Computed values

Compound, System, Theory, Result
two-atom system of uncharged Cu and Pd in free space, energetically lowest electronic state obtained, scalar-relativistic r2SCAN, HOMO energy at 0.7 Å -5.07 eV; HOMO energy at 0.8 Å -5.06 eV; HOMO energy at 0.9 Å -4.86 eV; HOMO energy at 1 Å -4.57 eV; HOMO energy at 1.1 Å -4.34 eV; HOMO energy at 1.2 Å -4.17 eV
two-atom system of uncharged Ag and Sn in free space, energetically lowest electronic state obtained, scalar-relativistic r2SCAN, HOMO energy at 0.35 Å -4.60 eV; HOMO energy at 0.4 Å -3.89 eV; HOMO energy at 0.45 Å -4.30 eV; HOMO energy at 0.5 Å -5.47 eV; HOMO energy at 0.6 Å -4.33 eV; HOMO energy at 0.7 Å -3.20 eV
two-atom system of uncharged Rh and Pt in free space, energetically lowest electronic state obtained, scalar-relativistic r2SCAN, HOMO energy at 1.5 Å -4.42 eV; HOMO energy at 1.6 Å -4.40 eV; HOMO energy at 1.8 Å -4.47 eV; HOMO energy at 2 Å -4.57 eV; HOMO energy at 2.2 Å -4.67 eV
two-atom system of uncharged Mn and Kr in free space, energetically lowest electronic state obtained, scalar-relativistic r2SCAN, HOMO energy at 1.2 Å -4.18 eV; HOMO energy at 1.3 Å -3.46 eV; HOMO energy at 1.4 Å -2.96 eV; HOMO energy at 1.5 Å -2.62 eV; HOMO energy at 1.6 Å -3.23 eV; HOMO energy at 1.8 Å -3.56 eV
an isolated pair of neutral K and Nb atoms, lowest electronic state found, scalar-relativistic r2SCAN, HOMO energy at 1.2 Å -4.31 eV; HOMO energy at 1.3 Å -4.18 eV; HOMO energy at 1.4 Å -3.92 eV; HOMO energy at 1.5 Å -3.62 eV; HOMO energy at 1.6 Å -3.39 eV; HOMO energy at 1.8 Å -3.06 eV
an isolated pair of neutral Rb and Cs atoms, lowest electronic state found, scalar-relativistic r2SCAN, HOMO energy at 0.8 Å -2.90 eV; HOMO energy at 0.9 Å -2.57 eV; HOMO energy at 1 Å -2.24 eV; HOMO energy at 1.1 Å -2.32 eV; HOMO energy at 1.2 Å -2.61 eV; HOMO energy at 1.3 Å -3.16 eV
an isolated pair of neutral Mo and Cd atoms, lowest electronic state found, scalar-relativistic r2SCAN, HOMO energy at 0.8 Å -3.16 eV; HOMO energy at 0.9 Å -3.57 eV; HOMO energy at 1 Å -3.98 eV; HOMO energy at 1.1 Å -4.19 eV; HOMO energy at 1.2 Å -4.09 eV; HOMO energy at 1.3 Å -3.67 eV
two-atom system of uncharged Ar and Hg in free space, energetically lowest electronic state obtained, scalar-relativistic r2SCAN, HOMO energy at 0.3 Å -4.30 eV; HOMO energy at 0.35 Å -3.89 eV; HOMO energy at 0.4 Å -3.53 eV; HOMO energy at 0.45 Å -2.78 eV; HOMO energy at 0.5 Å -2.17 eV; HOMO energy at 0.6 Å -2.73 eV
two-atom system of uncharged Zn and As in free space, energetically lowest electronic state obtained, scalar-relativistic r2SCAN, HOMO energy at 0.25 Å -1.35 eV; HOMO energy at 0.3 Å -1.48 eV; HOMO energy at 0.35 Å -5.18 eV; HOMO energy at 0.4 Å -4.12 eV; HOMO energy at 0.45 Å -4.25 eV; HOMO energy at 0.5 Å -2.94 eV
two-atom system of uncharged Ge and In in free space, energetically lowest electronic state obtained, scalar-relativistic r2SCAN, HOMO energy at 0.8 Å -3.63 eV; HOMO energy at 0.9 Å -6.83 eV; HOMO energy at 1 Å -6.32 eV; HOMO energy at 1.1 Å -6.20 eV; HOMO energy at 1.2 Å -5.92 eV; HOMO energy at 1.3 Å -5.69 eV
an isolated pair of neutral Fe and Se atoms, lowest electronic state found, scalar-relativistic r2SCAN, HOMO energy at 0.6 Å -4.41 eV; HOMO energy at 0.7 Å -4.70 eV; HOMO energy at 0.8 Å -5.15 eV; HOMO energy at 0.9 Å -4.58 eV; HOMO energy at 1 Å -4.72 eV; HOMO energy at 1.1 Å -4.31 eV
two-atom system of uncharged B and Ca in free space, energetically lowest electronic state obtained, scalar-relativistic r2SCAN, HOMO energy at 0.1 Å -3.55 eV; HOMO energy at 0.125 Å -3.60 eV; HOMO energy at 0.15 Å -3.70 eV; HOMO energy at 0.2 Å -3.82 eV; HOMO energy at 0.25 Å -3.79 eV; HOMO energy at 0.3 Å -3.73 eV
an isolated pair of neutral S and Ga atoms, lowest electronic state found, scalar-relativistic r2SCAN, HOMO energy at 0.5 Å -2.21 eV; HOMO energy at 0.6 Å -1.37 eV; HOMO energy at 0.7 Å -2.41 eV; HOMO energy at 0.8 Å -3.09 eV; HOMO energy at 0.9 Å -3.56 eV; HOMO energy at 1 Å -3.94 eV
two-atom system of uncharged B and Zn in free space, energetically lowest electronic state obtained, scalar-relativistic r2SCAN, HOMO energy at 0.35 Å -6.13 eV; HOMO energy at 0.4 Å -6.09 eV; HOMO energy at 0.45 Å -5.98 eV; HOMO energy at 0.5 Å -5.66 eV; HOMO energy at 0.6 Å -6.18 eV; HOMO energy at 0.7 Å -6.21 eV
two-atom system of uncharged K and Ca in free space, energetically lowest electronic state obtained, scalar-relativistic r2SCAN, HOMO energy at 1.8 Å -1.82 eV; HOMO energy at 2 Å -2.05 eV; HOMO energy at 2.2 Å -2.31 eV; HOMO energy at 2.4 Å -2.38 eV; HOMO energy at 2.6 Å -2.32 eV; HOMO energy at 2.8 Å -2.22 eV
two-atom system of uncharged O and Hf in free space, energetically lowest electronic state obtained, scalar-relativistic r2SCAN, HOMO energy at 1.1 Å -3.82 eV; HOMO energy at 1.2 Å -4.14 eV; HOMO energy at 1.3 Å -4.39 eV; HOMO energy at 1.4 Å -4.61 eV; HOMO energy at 1.5 Å -4.82 eV